| Compound | System | Theory | Remark | 1σ scatter of the O K-edge XAS center-of-gravity shift over 35 sites [eV] | O K-edge XANES centre-of-gravity shift relative to the defect-free host at the same atom, averaged over the 3 sites coordinated by 2 Ga [eV] | 5-site average of the K-edge NEXAFS centroid shift for O bonded to 1 Ga and 1 Zn, with respect to the same atom in the defect-free cell [eV] | 3-site average of the K-edge NEXAFS centroid shift for O bonded to 1 Ga and 2 Zn, with respect to the same atom in the defect-free cell [eV] | 6-site average of the K-edge NEXAFS centroid shift for O bonded to 1 In and 1 Ga, with respect to the same atom in the defect-free cell [eV] | Average defect-induced shift in the spectral centroid of the O K edge, same atom with and without the defect, for the 4 absorbing sites bonded to 1 In, 1 Ga and 1 Zn [eV] |
|---|---|---|---|---|---|---|---|---|---|
| amorphous InGaZnO_x (In/Ga/Zn molar ratio 1/3/2) | hydroxyl's O at interstitial H (charge +1) | r²SCAN with half a core hole | such values missed their lab check; a learned potential made the glass; some sites include a lasting rearrangement of the glass | 0.27 | 1.19 | 1.29 | 1.43 | 1.43 | 1.12 |